DFT results

1. bare TiN(100), reaction C4H7O* + H2O → butanal + OH* at a full inhibitor layer of butanal (bound by butanal → C4H7O* + ½ H2; 5.6 per nm²), 1.78 nm² cell, gas at 10 Pa: transition-state theory on rev-vdW-DF2//r2SCAN+rVV10 (remark: r2SCAN+rVV10 missed its lab check on layers' densities and losses; includes a rearrangement of the surface) Arrhenius activation energy of the reaction from the adsorbed state (250 °C) 0.57 eV, log10 of the rate constant of the reaction from the adsorbed state in s⁻¹ (250 °C) 8.3
2. bare Ru(0001) surface, reaction Ru(EtCp)2 → C14H17Ru* + H* (by C-H scission; Ru(EtCp)2 = bis(ethylcyclopentadienyl)ruthenium) at a full inhibitor layer of 1-hexene (bound by BuCHCH2 → C6H11* + ½ H2; 4.4 per nm²), less one molecule per cell,, A = 1.57 nm² per cell: r2SCAN+rVV10 (remark: not checked against measurements) reaction energy (from the separated reactants to the adsorbed products) -1.03 eV
3. amorphous HfO2 with 6.7×10¹⁴ OH/cm², tetrakis(dimethylamido)hafnium adsorbed on a full inhibitor layer of benzoic acid (bound by PhCOOH + OH* → C7H5O2* + H2O; 5.0 per nm²), less one molecule per cell,, surface cell area 1.19 nm², p = 10 Pa: transition-state theory on rev-vdW-DF2//r2SCAN+rVV10 (remark: not checked against measurements; one patch of a glass that a learned potential made; with estimated vibrations) log10 of the equilibrium fractional coverage by the intact molecule, ignoring reactions (250 °C) -9.8
4. α-cristobalite SiO2(101) surface with a single-silanol density of 4.9 nm⁻², reaction O-H* + Ru(tmm)(CO)3 → O-Ru(CO)3(tmm·H)* (Ru(tmm)(CO)3 = tricarbonyl(trimethylenemethane)ruthenium) at a full inhibitor layer of (dimethylamino)trimethylsilane (bound by SiMe3(NMe2) + H* → SiC3H9* + C2H7N; 2.5 per nm²), less one molecule per cell,, surface cell area 1.63 nm², p = 10 Pa: transition-state theory on HSE06-D3(BJ)//r2SCAN+rVV10 (remark: not checked against measurements; with estimated vibrations) Arrhenius activation energy of the reaction from the adsorbed state (250 °C) 1.26 eV, log10 of the rate constant of the reaction from the adsorbed state in s⁻¹ (250 °C) -0.1, log10 of the reverse rate constant in s⁻¹ (250 °C) 2.7, log10 of the forward rate per site in s⁻¹, ignoring the reverse reaction (250 °C) -7.1
5. bare W(110), reaction [C4H7O]* + MoF6 → F* + [C4H7O]MoF5* at a full inhibitor layer of butanal (bound by butanal → C4H7O* + ½ H2; 4.0 per nm²), 1.48 nm² cell: rev-vdW-DF2//r2SCAN+rVV10 (remark: not checked against measurements; the top may be a constrained point on the way into the layer) transition-state energy (relative to the separated reactants) -0.13 eV
6. bare Cu(111), reaction [C2H3O2]* + CoCp(CO)2 → [C2H3O2]Co(C5H5)(CO)* + CO (CoCp(CO)2 = dicarbonyl(cyclopentadienyl)cobalt) at a full inhibitor layer of acetic acid (bound by AcOH → C2H3O2* + ½ H2; 6.7 per nm²), less one molecule per cell,, 1.48 nm² cell, gas at 10 Pa: transition-state theory on optB88-vdW//r2SCAN+rVV10 (remark: not checked against measurements; its electronic state is in doubt; with estimated vibrations) log10 of the net rate per site in s⁻¹, ignoring competing reactions (150 °C) -13.1, log10 of the net rate per site in s⁻¹, ignoring competing reactions (250 °C) -10.8, log10 of the net rate per site in s⁻¹, ignoring competing reactions (350 °C) -9.1